| Crystal | Space group | Case | Method | Remark | Result |
|---|---|---|---|---|---|
| Y4AuS3 | Cmmm, #65 | 197Au Mössbauer effect | r2SCAN | - | quadrupole splitting (Au) 2.62 mm/s; field gradient Vzz (Au) 23.6 ×10²¹ V/m²; field gradient's asymmetry (Au) 0.54 |
| amorphous Si58N42 at 2.467 g/cm³ | - | - | r2SCAN | a learned potential made the glass | static dielectric constant 11.817 |
| MgCoP | Pnma, #62 | - | r²SCAN+SOC | - | orbital moments (spins along a, Co) 0.022 μB; orbital moments (spins along b, Co) 0.020 μB |
| Ca2MoO5 | C2, #5 | - | r2SCAN | - | rms displacement at 298 K (Ca, a) 0.091 Å; rms displacement at 298 K (Ca, b) 0.094 Å; rms displacement at 298 K (Ca, c) 0.081 Å; rms displacement at 298 K (Mo, a) 0.072 Å; rms displacement at 298 K (Mo, b) 0.089 Å; rms displacement at 298 K (Mo, c) 0.071 Å |
| YSc3O6 | Ia-3, #206 | Sc_i defect, in the growth regime where the defect forms most readily | r²SCAN with HSE06 band edges | further charges may be stable | formation energy with Fermi level at valence band top (charge +1) -2.00 eV |
| HgGa4P4Se | R3m, #160 | - | r2SCAN | - | field gradient Vzz (Hg) -30.9 ×10²¹ V/m²; field gradient's asymmetry (Hg) 0.00; quadrupole coupling size (Hg) 289 MHz; highest NQR line (Hg) 145 MHz |
| AgBiCr2O8 | I-4, #82 | Cr_i defect | r²SCAN with HSE06 band edges | further charges may be stable; By its imaginary polar vibration the perfect crystal would distort at 0 K, and these numbers are for the undistorted form | transition level below conduction band (+1/0) 0.65 eV |
| Rb4NpO6 | R-3c, #167 | - | r2SCAN | - | formation energy -2.09 eV/atom |
| Ir2Ga2Si | P-3m1, #164 | - | r2SCAN | - | field gradient Vzz (Ir) -2.45 ×10²¹ V/m²; field gradient's asymmetry (Ir) 0.00; quadrupole coupling size (Ir) 48.3 MHz; highest NQR line (Ir) 24.2 MHz |
| tetragonal Bi2O2Se(112)/tetragonal Ba2HfS4(110) heterostructure | - | - | r²SCAN+rVV10 with HSE06 band edges | - | conduction offset (film less substrate) -0.62 eV |
| CrRhPt2 | P4/mmm, #123 | - | r²SCAN+SOC | - | orbital moments (spins along c, Rh) 0.036 μB; orbital moments (spins along c, Pt) 0.069 μB; orbital moments (spins along [110], Rh) 0.018 μB |
| Mg3Au3Al2 | P6_3/mcm, #193 | 197Au Mössbauer effect | r2SCAN | - | quadrupole splitting (Au) 0.29 mm/s; field gradient Vzz (Au) 2.64 ×10²¹ V/m²; field gradient's asymmetry (Au) 0.53 |